Simulation summary

When a lattice Al atom given an initial recoil energy in AlSb [F4̄3m, no. 216] (bonded to 4 Sb, 144-atom cell at 0 K, kicked about 3° off [-1-1-1], 68° from pointing at a bonded neighbour, on a line that passes 2.3 Å from the Sb atom 4.6 Å ahead, one trajectory after a recoil of 24.8 eV) is calculated with r²SCAN molecular dynamics, the elapsed time t at peak PE is 57.7 fs, the PKA displacement at the potential energy maximum is 6.51 Å, the minimum Al–Al distance reached in the cell is 2.23 Å, the minimum Al–Sb distance reached in the cell is 1.60 Å and the minimum Sb–Sb distance reached in the cell is 2.80 Å.
We ran HSE06 on r²SCAN geometries on an O atom (bonded to 2 In and 1 Ga; 3.37 Å from the defect) at an O vacancy holding one H (charge +1; as H on metal; the missing O was bonded to 4 In; nearest metals In at 2.2 Å, In at 2.2 Å, In at 2.5 Å, In at 2.6 Å and Ga at 3.6 Å) in amorphous indium-gallium oxide (2:1 In:Ga) (remark: such values missed their lab check; a learned potential made the glass) and found that its NQCC C_Q for ¹⁷O is 5.53 MHz.
When Au at the Zr position (AuZr) in monoclinic ZrO₂ [P2₁/c, no. 14] (charge -2, spin 1/2, about C1 symmetry, nucleus: O with 2 Zr at 1.98 to 2.12 Å and 1 Au at 2.06 Å, 2.06 Å from the atom with the most spin) is calculated with HSE, the integrated p spin density inside the atomic PAW sphere is 0.073 electrons.
We ran BEEF-vdW on rescaled rev-vdW-DF2 geometries on a layer of atomic H on the stepped Rh(211) surface (9.9 H atoms/nm²) (remark: the same calculation in rev-vdW-DF2 missed its lab check on pure metals) and found that its E_ads per H atom (reference ½ H₂ gas, exothermic < 0) is -0.30 eV.
We ran harmonic transition-state theory on rev-vdW-DF2 on Si₂H₆* → 2 SiH₃* at the Si-terminated Mo₃Si(110) surface covered beforehand by 3.7 N(CH₃)₂ per square nanometre (1.35 nm² cell) (remark: this method missed its lab check on clean surfaces' barriers; the layer rearranges into a higher form than its reference, and a lower one may exist; an adsorbate has partly split; an adsorbed state may be short-lived; the search may have missed a lower arrangement of the layer) and found that its log10(kf/s⁻¹) at 200 °C is 10.1, its log10(kf/s⁻¹) at 300 °C is 10.6 and its log10(kf/s⁻¹) at 400 °C is 10.9.
We ran HSE on the Zr-H pair (Zr_{Al}–Hᵢ) in sapphire (Al₂O₃) (charge +1, spin 1/2, about C1 symmetry, nucleus: H with 1 O at 1.59 Å and 1 Zr at 1.93 Å, part of the defect and with the most spin) (remark: this charge is never the stable one) and found that its isotropic ¹H HFCC a_iso is 1039 MHz, its ¹H anisotropic hyperfine constant b (A∥ = a + 2b) is 12.7 MHz, its net spin within the atom's Voronoi cell is 0.537 electrons, its spin-up minus spin-down s occupation in the atom's PAW sphere is 0.269 electrons and its integrated p spin density inside the atomic PAW sphere is 0.006 electrons.
We ran HSE06-D3(BJ)//r²SCAN+rVV10 on the reaction Ge-H* + Ti(NMe2)4 → Ge-NMe2* + TiH(NMe2)3 (ligand's swap with surface hydrogen) on Ge(100)-(2×1), with one H on each dimer atom (1.28 nm² cell) (remark: not checked against measurements) and found that its binding energy before reaction (negative if bound) is -0.82 eV, its net reaction energy including product desorption, from separated reactants to separated products is 0.79 eV, its energy change from separated reactants to products still adsorbed on the surface is -0.01 eV and its E_des of the gaseous product is 0.80 eV.
We ran r²SCAN+rVV10//rev-vdW-DF2 on the reaction HI* + O* → OH* + I* on Mo/Si-terminated tetragonal MoSi2(110) (remark: the same calculation in rev-vdW-DF2 missed its lab check; the top lies below the separated reactants or products) and found that its transition-state energy relative to the separately adsorbed reactants is -0.04 eV.